First-principles data

r2SCAN meta-GGA predicts that an O atom (neighbours Ga at 2.03 Å (which has 4 O), In at 2.15 Å (6 O), In at 2.29 Å (5 O), In at 2.37 Å (6 O); 2.38 Å from the defect) at an O vacancy (charge +1; the missing O was bonded to 1 In, 1 Ga and 1 Zn; nearest metals Ga at 1.6 Å, Zn at 1.8 Å, In at 2.0 Å, Zn at 3.4 Å and In at 3.4 Å) in a-InGaZnO4 (cooling rate 3 K/ps) (remark: not checked against measurements; a learned potential made the glass; this form is never the stable one in HSE06) has a ¹⁷O isotropic hfcc of -125 MHz, a ¹⁷O HFC tensor principal value of least magnitude of -105 MHz, an intermediate-magnitude principal value of the ¹⁷O hyperfine tensor of -106 MHz and a ¹⁷O HFC tensor principal value of greatest magnitude of -164 MHz.